Formula & Symmetry & Case & Functional & Result \\
\hline
Mg2Ni4AsP3 & Amm2, No. 38 & - & DFT (PBEsol) & avg. distance from As to its 5 NNs 2.345 angstrom \\
manganese aluminum & Pm-3m, No. 221 & under biaxial strain of -0.8% in the (110) plane & MACE-MPA-0 (machine-learned potential) & softest optical mode frequency at q = 0 (negative if unstable) 265.4 cm-1 \\